Simulation summary

Compound	Symmetry	Theory	Result
C8H15AlN4O8P2	P-1	r2SCAN+rVV10	electron density of states mass 6.6 m_e; effective density of conduction states at 300 K 4.3e+20 per cm³; distance to the next conduction band 0.01 eV; hole mass 15 m_e; hole density of states mass 14 m_e; effective density of valence states at 300 K 1.4e+21 per cm³
Np3PdCs2O12	R-3m	DFT (r2SCAN)	electron density of states mass 8.8 m_e; effective density of conduction states at 300 K 6.6e+20 per cm³; distance to the next conduction band of its spin 0.00 eV; hole density of states mass 23 m_e; effective density of valence states at 300 K 2.8e+21 per cm³; distance to the next valence band of its spin 0.00 eV
lithium hexafluoroplatinate(IV)	P4_2/mnm	DFT (r2SCAN)	electron density of states mass 13 m_e; effective density of conduction states at 300 K 1.2e+21 per cm³; distance to the next conduction band 0.00 eV; hole mass 10 m_e; hole density of states mass 17 m_e; effective density of valence states at 300 K 1.7e+21 per cm³
Ruddlesden-Popper strontium orthotitanate	-	DFT (r2SCAN)	electron density of states mass 2.0 m_e; effective density of conduction states at 300 K 6.8e+19 per cm³; distance to the next conduction band 0.76 eV; hole mass 1.7 m_e; hole density of states mass 3.6 m_e; effective density of valence states at 300 K 1.7e+20 per cm³
Al2Na2As3	P2_1/c	DFT (r2SCAN)	electron density of states mass 0.90 m_e; effective density of conduction states at 300 K 2.1e+19 per cm³; distance to the next conduction band 0.00 eV; hole mass 1.9 m_e; hole density of states mass 2.9 m_e; effective density of valence states at 300 K 1.2e+20 per cm³
PdCaBa3O6	R-3c	DFT (r2SCAN)	electron density of states mass 8.6 m_e; effective density of conduction states at 300 K 6.3e+20 per cm³; distance to the next conduction band 0.00 eV; hole mass 2.5 m_e; hole density of states mass 2.4 m_e; effective density of valence states at 300 K 9.4e+19 per cm³
hexagonal ScMnO3	-	r2SCAN+U	electron density of states mass 1.1 m_e; effective density of conduction states at 300 K 2.8e+19 per cm³; distance to the next conduction band of its spin 0.00 eV; distance to the conduction bottom of the other spin 0.59 eV; hole mass 5.2 m_e; hole density of states mass 4.7 m_e
Sc6Ca13F43	R3	DFT (r2SCAN)	electron density of states mass 19 m_e; effective density of conduction states at 300 K 2.2e+21 per cm³; distance to the next conduction band of its spin 0.00 eV; distance to the conduction bottom of the other spin 0.25 eV; hole density of states mass 10 m_e; effective density of valence states at 300 K 8.5e+20 per cm³
La2SeF4	R-3m	DFT (r2SCAN)	electron density of states mass 4.3 m_e; effective density of conduction states at 300 K 2.2e+20 per cm³; distance to the next conduction band 0.14 eV; hole mass 1.5 m_e; hole density of states mass 4.2 m_e; effective density of valence states at 300 K 2.2e+20 per cm³
cesium hexanitrocobaltate(III)	Fm-3	r2SCAN+U	electron density of states mass 15 m_e; effective density of conduction states at 300 K 1.4e+21 per cm³; distance to the next conduction band 0.00 eV; hole mass 3.7 m_e; hole density of states mass 19 m_e; effective density of valence states at 300 K 2.1e+21 per cm³
C15H11BrF3NO2S	P2_1	r2SCAN+rVV10	electron density of states mass 4.6 m_e; effective density of conduction states at 300 K 2.5e+20 per cm³; distance to the next conduction band 0.00 eV; hole density of states mass 20 m_e; effective density of valence states at 300 K 2.3e+21 per cm³; distance to the next valence band 0.00 eV
TaLi6KO6	R-3m	DFT (r2SCAN)	electron density of states mass 7.8 m_e; effective density of conduction states at 300 K 5.5e+20 per cm³; distance to the next conduction band 0.13 eV; hole mass 2.0 m_e; hole density of states mass 2.1 m_e; effective density of valence states at 300 K 7.9e+19 per cm³